Computed values

At the r2SCAN level, Co at the coincidence interface of Rh(111) with Si-terminated 3C-SiC(111) (substituting on the most open Rh site, one solute atom per 0.75 nm², matched at 4:3 surface cells, rotated by 30°, SiC strained by 0.7% and 0.7%) (remark: not checked against measurements; an idealized interface, with no sites tried inside the SiC) shows a segregation energy from substitutional solution in bulk rhodium (negative when the solute is bound) of 0.16 eV. According to r2SCAN, silicon at the Σ9 (221)[1$\bar{1}$0] symmetric tilt grain boundary in fcc rhodium (solute on the most highly compressed Rh site, 0.87 nm² of boundary per solute atom) (remark: this method missed its lab check) has a segregation energy from substitutional solution in bulk rhodium (negative when the solute is bound) of -0.02 eV. According to r2SCAN, P at the Rh(111)/TiN(111) coincidence interface with Ti-terminated TiN (substitution at the most open Rh site, coverage one solute per 1.00 nm², 16 and 13 surface cells matched, relative rotation 13.9°, TiN strained -0.4% and -0.4%) (remark: not checked against measurements; an idealized interface, with no sites tried inside the TiN) has a segregation energy from substitutional solution in bulk rhodium (negative when the solute is bound) of -0.17 eV. At the r2SCAN level, interfacial P in the Rh(111)/Si$_{3}$N$_{4}$(0001) coincidence interface (beta polymorph of Si$_{3}$N$_{4}$) (substitutional solute on the Rh sublattice at 1.5 Å from the interfacial plane, 1.56 nm² per solute, 25:3 supercell matching, rotation 30°, in-plane strain in Si$_{3}$N$_{4}$ of 2% and 2%) (remark: not checked against measurements; an idealized interface, with no sites tried inside the Si3N4) shows a segregation energy from substitutional solution in bulk rhodium (negative when the solute is bound) of -0.79 eV.